Simulation summary

formula & system & theory & remark & shortest bond length Hf-O [Å] & longest bond length Hf-O [Å] & bond length Hf-N (to the adsorbate) [Å] \\
\hline
hydroxylated monoclinic HfO2(-111) surface (2.3 terminal OH/nm², 2.3 bridging OH/nm²) & surface Hf atom (bonded to 6 O, and to N of the adsorbate; 1.5 Å below the adsorbate-free surface's top heavy atom) beside the adsorbed product of the step O-H* + Ta(NMe2)5 → O-Ta(NMe2)4* + HNMe2, adsorbed at a surface density of 0.76 × 10¹⁴ per cm² & r²SCAN+rVV10 & the product may have lower forms & 2.04 & 2.21 & 2.36 \\